First-principles data

Compound, Space group, Theory, Result
CrUOSe2, "C2/m, monoclinic", r²SCAN, total magnetic moment per atom 1.20 μB per atom
vacancy-ordered double perovskite Cs2ZrCl6, -, r²SCAN+rVV10 shifted to the HSE06 gap, static index of refraction (electronic only) 1.78; ε_inf 3.18; optical constant n at 589 nm 1.82; Abbe number 30; direct absorption edge (α = 1 μm⁻¹) 5.09 eV; calculated absorption edge offset above E_g 0.14 eV
NaZnAs, P4/nmm, r²SCAN, m_e* in the ab plane 0.17 m₀; electron effective mass m_e* along the c direction 5.5 m₀
Ba3Au3Sn, "C2/m, monoclinic", r²SCAN, DOS at E_F 0.52 per eV per atom
La2PTe, "R3m, rhombohedral", r²SCAN+rVV10, occupied Te 5s band center relative to the Fermi level -11.47 eV; per-atom electron population of the occupied Te(5p) states 4.5; occupied Te 5p band center relative to the Fermi level -3.12 eV
C15H11NO2S, P-1, r²SCAN+rVV10, energy spacing of the two uppermost valence bands 0.08 eV
Na2CaZn2Se4, "C2/m, monoclinic", r²SCAN+rVV10, electron band mass 0.23 m₀
La2C, "R-3m, rhombohedral", r²SCAN+rVV10, electric field gradient V_zz at La -12.8 ×10²¹ V/m²; La quadrupolar asymmetry parameter η_Q 0.00; absolute value of eQV_zz/h at the lanthanum nucleus 64.0 MHz; frequency of the uppermost La NQR line 13.7 MHz; electric field gradient V_zz at C 0.26 ×10²¹ V/m²; C quadrupolar asymmetry parameter η_Q 0.00
La4Ir2Se, "R-3m, rhombohedral", r²SCAN+rVV10, real relative permittivity (n² − k²) at 633 nm 0.25; imaginary dielectric function ε_2(633 nm) 5.9
SrMgPtGe2, I-4m2, r²SCAN, elastic constant C11 138 GPa; elastic constant C12 38.3 GPa; elastic constant C13 53.0 GPa; elastic constant C33 151 GPa; elastic constant C44 55.5 GPa; elastic constant C66 38.9 GPa
NaPuCl4, "P4/mmm, tetragonal", r²SCAN+rVV10 shifted to the HSE06 gap, direct absorption edge (α = 1 μm⁻¹) 3.32 eV; calculated absorption edge offset above E_g 0.23 eV; direct absorption edge (α = 10 μm⁻¹) 5.76 eV; α_direct at λ = 589 nm 0.00 per μm; theoretical maximum power conversion efficiency of a 0.5 μm thick solar cell from direct absorption 1.3 %
K3In2Bi2, "Immm, orthorhombic", r²SCAN+rVV10, imaginary part of the interband dielectric function at 0.5 eV 0.55; imaginary part of the interband dielectric function at 0.75 eV 2.0; imaginary part of the interband dielectric function at 1 eV 4.6; imaginary part of the interband dielectric function at 1.25 eV 7.2; imaginary part of the interband dielectric function at 1.5 eV 8.3; imaginary part of the interband dielectric function at 2 eV 8.9